According to mBEEF, monoclinic Sc<sub>2</sub>Ga<sub>3</sub>AlN<sub>6</sub> (100) (C2/m) (9.1 Å thin film) (remark: doubtful: it includes the strain energy of another functional's geometry) has an E<sub>surf</sub> of 2.10 J m-2.
At the HSE06 level, P<sub>Nb</sub>[0] (site 3 of 3) in monoclinic Ta<sub>2</sub>Nb<sub>4</sub>As<sub>3</sub>P<sub>3</sub> (C2) (periodic cell with 36 atoms) shows a calculated highest occupied to lowest unoccupied eigenvalue gap of 0.000 eV.